Within r2SCAN, the (011) surface of Pb16AuZr12Ti3O48 (space group P1) is found to have a surface energy of 0.96 J/m².
A (010)-oriented surface of Sr3Pd2P3 (space group Cmcm) was studied in r2SCAN, where its surface energy equals 0.71 J/m².
Within r2SCAN, the (10-10) surface of ZrOs2 (space group P63/mmc) is found to have a surface energy of 2.93 J/m².
Within r2SCAN, a (100)-oriented surface of Y3CBi (space group Cmmm) is found to have a surface energy of 0.91 J/m².
The (100) surface of Ag2SiSe2S (space group Cmc21) was studied in r2SCAN+rVV10, where its surface energy equals 0.23 J/m².
The (331) surface of luzonite-type In3GaAs4 (space group P-43m) was studied in r2SCAN+rVV10 (remark: may be polar), where its surface energy equals 0.88 J/m².
Within r2SCAN, a (114)-oriented surface of Mn3Co4Al (space group I4/mmm) is found to have a surface energy of 2.40 J/m².
Within r2SCAN+rVV10, the (130) surface of Cd4ZnTe5 (space group I-4) is found to have a surface energy of 0.48 J/m².
A (110)-oriented surface of MgIn2SnAs4 (space group I-42m) was studied in r2SCAN+rVV10, where its surface energy equals 0.74 J/m².
Within r2SCAN, a (211)-oriented surface of L12 CoPd3 is found to have a surface energy of 1.72 J/m².
The (101) surface of Cu2HgSnTe2S2 (space group Fmm2) was studied in r2SCAN+rVV10, where its surface energy equals 0.46 J/m².
A (103)-oriented surface of CaAl2Ge2 (space group I4/mmm) was studied in r2SCAN, where its surface energy equals 0.49 J/m².
Within r2SCAN, a (111)-oriented surface of antifluorite dirhodium phosphide is found to have a surface energy of 1.72 J/m².
A (104)-oriented surface of YMn2Ge2 (space group I4/mmm) was studied in r2SCAN, where its surface energy equals 1.18 J/m².
A (211)-oriented surface of La2Pd2O7 (space group Fd-3m) was studied in r2SCAN, where its surface energy equals 1.35 J/m².
Within r2SCAN, a (211)-oriented surface of Hf3P (space group P4_2/n) is found to have a surface energy of 2.04 J/m².
Within r2SCAN, a (100)-oriented surface of chalcopyrite ZnGeSb2 (space group I-42d) is found to have a surface energy of 0.63 J/m².
Within r2SCAN, a (021)-oriented surface of MoBe (space group Cmcm) is found to have a surface energy of 3.36 J/m².
The (110) surface of Cs2PbBr6 (space group Fm-3m) was studied in r2SCAN+rVV10, where its surface energy equals 0.19 J/m².
A (112)-oriented surface of orthorhombic vanadium(III) orthophosphate (space group Cmcm) was studied in r2SCAN+U+rVV10, where its surface energy equals 1.03 J/m².
A (11-20)-oriented surface of Sr2PdIn6 (space group P-3m1) was studied in r2SCAN, where its surface energy equals 0.65 J/m².
Within r2SCAN, a (421)-oriented surface of SrSi2-type barium silicide (remark: may be polar) is found to have a surface energy of 0.78 J/m².
The (101) surface of Ag4Hg3Sn2Se9 (space group P1) was studied in r2SCAN+rVV10, where its surface energy equals 0.37 J/m².
The (110) surface of MnGa35N36 (space group Cm) was studied in r2SCAN, where its surface energy equals 1.79 J/m².
Within r2SCAN+rVV10, a (11-2)-oriented surface of Ag8Cd4Ge3NbTe12Se4 (space group Cm) is found to have a surface energy of 0.39 J/m².
Within r2SCAN, the (021) surface of YVO4 (space group Cmcm) is found to have a surface energy of 0.76 J/m².
The (110) surface of AgZn2GaSe4 (space group I-42m) was studied in r2SCAN, where its surface energy equals 0.38 J/m².
Within r2SCAN, a (112)-oriented surface of BaRhGe3 (space group I4mm) is found to have a surface energy of 0.84 J/m².
Within r2SCAN, a (010)-oriented surface of ordered Hf3Sn0.125Si1.875 (space group Imm2) is found to have a surface energy of 2.42 J/m².
The (111) surface of Ti4TaGe3 (space group I4/mcm) was studied in r2SCAN, where its surface energy equals 2.01 J/m².
Within r2SCAN, the (010) surface of Cs12FeIr3F28 (space group Immm) is found to have a surface energy of 0.21 J/m².
Within r2SCAN+rVV10, a (021)-oriented surface of CsBaI3 (space group Cmcm) is found to have a surface energy of 0.25 J/m².